According to r2SCAN, the C–Si complex (C(Si)–Si(C)) in 4H-silicon carbide (4H polytype, charge +1, Cs symmetry, local vibrational mode: the 4th highest of 5, mostly of atoms other than the defect's C and Si, in a phonon gap) (remark: its lab check passed, but had no case like this) has a ¹²C→¹³C isotope shift of the harmonic frequency for the defect's C atom of -2.3 cm^-1 and a change in harmonic wavenumber when one carbon-12 atom 1.67 Å from the defect's carbon is replaced by carbon-13 of -6.5 cm^-1.
At the r2SCAN level, the O–P complex (O(Se)–P(Se)) in 2H-tungsten diselenide (2H polytype, at the measured lattice, charge -1, C3v symmetry, local vibrational mode: the highest of 5) shows a harmonic ¹⁶O → ¹⁸O isotope shift for the defect O atom of -27.9 cm^-1.
According to r2SCAN, the Si–vacancy complex (Si(Hf)–Vac(O)) in ferroelectric orthorhombic hafnia (charge +2, at a 3-fold site of O, C1 symmetry, local vibrational mode: the 2nd highest of 2, mainly a stretch of O-Si) (remark: its lab check passed, but had no case like this; the structure may be metastable in r2SCAN; may lie within the host's longitudinal optical band) has a ²⁸Si→³⁰Si isotope shift of the harmonic frequency for the defect's Si atom of -8.3 cm^-1 and a ¹⁶O → ¹⁸O isotope shift of the harmonic frequency for an O atom 1.67 Å from the defect Si atom of -14.8 cm^-1.
According to r2SCAN, a C-for-La substitution in hexagonal lanthana (P3̄m1) (charge +1, at a 4-fold site of O, 4-fold site of O and a 4-fold site of O, C1 symmetry, local vibrational mode: the 6th highest of 6, mostly of atoms other than the defect's C) (remark: its lab check passed, but had no case like this; the structure may be metastable in r2SCAN) has a ¹²C→¹³C isotope shift of the harmonic frequency for the defect's C atom of -1.9 cm^-1.
At the r2SCAN level, Ga on As's site next to N on As's site in zinc-blende GaAs (F-43m) (charge 0, Cs symmetry, local vibrational mode: the highest of 3) (remark: the ground state's spin is unsure; a nearby empty level may soften the modes too much; another spin is lower in r2SCAN) shows a change in harmonic vibrational frequency on ¹⁵N labelling of the ¹⁴N atom of the defect of -15.2 cm^-1.
At the r2SCAN level, a N-for-O substitution in rutile germania (charge -1, C2v symmetry, local vibrational mode: the only one) (remark: its lab check passed, but had no case like this) shows a change in harmonic vibrational frequency on ¹⁵N labelling of the ¹⁴N atom of the defect of -28.0 cm^-1 and a harmonic wavenumber shift Δν for ¹⁸O-for-¹⁶O substitution at a neighboring oxygen atom of -3.9 cm^-1.
According to r2SCAN, B on N's site next to interstitial H in h-BN (P63/mmc) (at the measured lattice, charge 0, Cs symmetry, local vibrational mode: the only one, mainly a stretch of B-H) has a Δω_harm (H→D at the defect) of -610.1 cm^-1, a harmonic H/D frequency ratio with the defect's H replaced by D of 1.350 and a Δω_harm (¹¹B→¹⁰B at defect B) of 9.0 cm^-1.
At the r2SCAN level, S on Zn's site in zinc-blende ZnS (F-43m) (charge +2, Cs symmetry, local vibrational mode: the 2nd highest of 3 found about its light atoms, mainly a stretch of S-S) (remark: the structure may be metastable in r2SCAN; the ground state's spin is unsure; the defect has a further local mode, which wasn't calculated; less sure, as it changed much with one k-point) shows a harmonic frequency shift Δω for ³⁴S relative to ³²S at the defect's sulfur site of -6.1 cm^-1 and an isotope shift of the harmonic wavenumber (³⁴S in place of ³²S at an S 2.12 Å from the defect's S) of -5.9 cm-1.
According to r2SCAN, the Al–N complex (Al(Ga)–Nᵢ) in GaN (gallium(III) nitride) (charge 0, C1 symmetry, local vibrational mode: the 4th highest of 6, in a phonon gap) (remark: its lab check passed, but had no case like this) has a change in harmonic vibrational wavenumber when one ¹⁴N lying 1.37 Å from the defect's nitrogen is replaced by ¹⁵N of -5.3 cm^-1.
At the r2SCAN level, the C–C complex (C(As)–C(As)) in CuAu-type InGaAs₂ (In and Ga in alternate (001) planes (the real alloy is mostly random), charge +2, C1 symmetry, local vibrational mode: the highest of 4 found about its light atoms, mainly a stretch of C-C) shows a Δω_harm (¹²C→¹³C at both defect C atoms) of -74.5 cm^-1.
At the r2SCAN level, the N–Si complex (N(O)–Si(Y)) in cubic yttria (charge +1, C1 symmetry, local vibrational mode: the highest of 5, shared by the defect's Si and N) (remark: its lab check passed, but had no case like this) shows a ²⁸Si→³⁰Si isotope shift of the harmonic frequency for the defect's Si atom of -10.7 cm^-1 and a change in harmonic vibrational frequency on ¹⁵N labelling of the ¹⁴N atom of the defect of -1.8 cm^-1.
According to r2SCAN, the N–Sc complex (N(O)–Sc(Mg)) in MgO (magnesia) (charge 0, C4v symmetry, local vibrational mode: the only one, mainly a stretch of Sc-N) (remark: its lab check passed, but had no case like this) has a change in harmonic vibrational frequency on ¹⁵N labelling of the ¹⁴N atom of the defect of -16.7 cm^-1.
At the r2SCAN level, the vacancy–H complex (Vac(Ti)–Hᵢ) in rutile (titania) (charge -3, Cs symmetry, local vibrational mode: the 2nd highest of 2, a bend or wag of H across its bond to O) (remark: the perfect host has unstable modes in r2SCAN) shows a ¹⁶O → ¹⁸O isotope shift of the harmonic frequency for an O atom 0.97 Å from the defect H atom of -4.5 cm^-1.
At the r2SCAN level, the B–Si complex (B(Ge)–Si(Ge)) in Ge (germanium) (at the measured lattice, charge -1, C3v symmetry, local vibrational mode: the 4th highest of 4) shows a ²⁸Si→³⁰Si isotope shift of the harmonic frequency for the defect's Si atom of -6.1 cm^-1 and a Δω_harm (¹¹B→¹⁰B at defect B) of 1.4 cm^-1.
At the r2SCAN level, the O–Si complex (O(P)–Si(In)) in InP (indium(III) phosphide) (charge 0, Cs symmetry, local vibrational mode: the 8th highest of 8, in a phonon gap) (remark: its lab check passed, but had no case like this) shows a harmonic ¹⁶O → ¹⁸O isotope shift for the defect O atom of -2.1 cm^-1 and a ²⁸Si→³⁰Si isotope shift of the harmonic frequency for the defect's Si atom of -2.0 cm^-1.